Computed values

At the r²SCAN+rVV10 level, a free-standing (-111) film of 6 cation layers cut from monoclinic (P21/c) HfO2 (2×1 cell, bare, doped with 2 Y for Hf and 1 O vacancy per 87 Å² cell, dopants in the outermost cation layer) (remark: not checked against measurements) shows a dopant formation energy with bixbyite Y₂O₃ as source and monoclinic HfO₂ as sink of -0.483 eV per Y and a change in vacuum-level discontinuity on dopant incorporation (surface near the dopants minus remote surface) of -0.54 eV.

At the r²SCAN on r²SCAN+rVV10 geometries level, a free-standing (001) slab of antipolar orthorhombic (Pbca) ZrO₂ with 6 cation layers (indexed on a 10.1 × 5.3 × 5.1 Å cell, bare, doped with 2 Y for Zr and 1 O vacancy per 53 Å² cell, dopants in the outermost cation layer) (remark: not checked against measurements; includes a lasting rearrangement of the host) shows a dopant formation energy with bixbyite Y₂O₃ as source and monoclinic ZrO₂ as sink of -0.237 eV per Y and a change in vacuum-level discontinuity on dopant incorporation (surface near the dopants minus remote surface) of -0.03 eV.

According to r²SCAN on r²SCAN+rVV10 geometries, a slab model of the orthorhombic Pca21 Hf₀.₅Zr₀.₅O₂ (100) surface (free-standing, 6 cation layers) (polar axis c, Hf and Zr in alternate planes, 1×2 cell, bare, doped with 1 Y for Hf and 1 interstitial H per 51 Å² cell, dopants in the second cation layer at the face with the lower vacuum level before doping) (remark: not checked against measurements; includes a move of the H to the surface) has an incorporation energy of Y from bixbyite Y₂O₃ and H₂O, with monoclinic HfO₂ as by-product of -0.831 eV per Y and a vacuum-level shift on doping at the face where the level was initially higher minus that at the face where it was initially lower of 1.49 eV.

At the LDA on r²SCAN+rVV10 geometries level, a free-standing (111) film of 6 cation layers cut from cubic (fluorite, Fm-3m) CeO2 (1×2 cell, bare, doped with 2 Y for Ce and 1 O vacancy per 102 Å² cell, dopants in the outermost cation layer) (remark: not checked against measurements) shows a solution energy (taking up bixbyite Y2O3 and giving off fluorite CeO2) of 0.245 eV per Y and a change in vacuum-level discontinuity on dopant incorporation (surface near the dopants minus remote surface) of -0.30 eV.

According to r²SCAN+rVV10, a (10-10) slab in vacuum with 6 cation layers cleaved from bulk wurtzite AlN (space group P6_3mc) (3×2 cell, bare, doped with 1 Y for Al per 92 Å² cell, dopants in the outermost cation layer) (remark: not checked against measurements) has a solution energy (taking up rock-salt YN and giving off wurtzite AlN) of -0.179 eV per Y and a change in vacuum-level discontinuity on dopant incorporation (surface near the dopants minus remote surface) of -0.88 eV.